{"formula": "triclinic PdFeCu3Ni2 intermetallic", "sg": "P1", "xc": "BEEF-vdW", "remark": "doubtful: it includes the strain energy of another functional's geometry", "energy of mixing ΔE_mix (reference states: PdCu4Ni2 and PdFe4Ni2, both in space group P-1) [meV atom⁻¹]": 14.75}
{"formula": "PdAl2", "sg": "Fm-3m", "case": "Sb substituting for Pd, 1 in 16", "xc": "MACE-MPA-0 (machine-learned potential)", "substitution energy [eV]": 1.96}
{"formula": "RhZnSn", "sg": "F-43m", "case": "(110) surface, 4.3 Å film", "xc": "DFT (PBEsol)", "remark": "doubtful", "DOS within ~0.2 eV of EF [states/eV per atom]": 0.401}
{"formula": "monoclinic rubidium telluride (Rb2Te5)", "sg": "C2/m", "case": "(001) facet, 5.1 Å film", "xc": "r2SCAN meta-GGA", "specific surface energy [J/m^2]": 0.17}
{"formula": "orthorhombic tungsten rhenium sulfide (WReS4)", "sg": "Pmmn", "case": "freestanding sheet, 2 layers", "xc": "HSEsol", "DOS within ~0.2 eV of EF [states/eV per atom]": 0.340}
{"formula": "rhombohedral BiCuSeTe", "sg": "R-3m", "case": "freestanding sheet, 2 layers", "xc": "r2SCAN+rVV10", "electron affinity (EA) [eV]": 4.61}
{"formula": "yttrium scandium antimonide (YScSb2)", "case": "slab cut parallel to the (001) plane, about 8 Å thick ({110} on the underlying cubic axes)", "xc": "HSEsol", "remark": "doubtful: this k-mesh is coarse for a metal", "work function [eV]": 4.00}
{"formula": "MgPd2As", "sg": "Cmcm", "case": "(001) surface, 14.4 Å film", "xc": "CHGNet 0.3.0 (machine-learned potential)", "specific surface energy [J/m^2]": 0.61}
{"formula": "monoclinic copper tin bismuth selenide (CuSnBiSe3)", "sg": "P21/m", "case": "neutral Bi vacancy defect, 24-atom cell, from the pure elements", "xc": "DFT (PBEsol)", "defect formation enthalpy ΔHf [eV]": 1.41}
{"formula": "Nb5V", "sg": "C2/m", "case": "Hf substituting for Nb (site 3 of 3), 1 in 20", "xc": "r2SCAN meta-GGA", "DOS within ~0.4 eV of EF [states/eV per atom]": 1.376}
{"formula": "rhombohedral La3Ru2 intermetallic", "sg": "R-3c", "case": "neutral H interstitial, 30-atom cell", "xc": "DFT (PBEsol)", "DOS within ~0.4 eV of EF [states/eV per atom]": 0.637}
{"formula": "tetragonal MgY2Ag intermetallic", "sg": "P4/mmm", "case": "(110) facet, 5.2 Å film", "xc": "DFT (PBEsol)", "work function [eV]": 3.66}
{"formula": "tetragonal Ni4Nb2TiZrSi8", "sg": "I4mm", "xc": "MS-PBEl", "remark": "doubtful: it includes the strain energy of another functional's geometry", "energy of mixing ΔE_mix (reference states: TiNbNi2Si4 and ZrNbNi2Si4, both in space group P4mm) [meV atom⁻¹]": 12.68}
{"formula": "monoclinic Ge10Si5C", "sg": "Pm", "xc": "DFT-LDA", "DOS within ~0.4 eV of EF [states/eV per atom]": 0.097}
{"formula": "(110)-oriented MnP-type PdGe surface", "sg": "Pnma", "case": "6.1 Å film", "xc": "r2SCAN+SOC", "work function [eV]": 4.61}
{"formula": "orthorhombic beryllium zinc telluride (BeZn7Te8)", "sg": "Amm2", "case": "Cd at the Zn position (site 2 of 4), 1 in 14", "xc": "HSE06 hybrid DFT", "substitution energy [eV]": 0.09}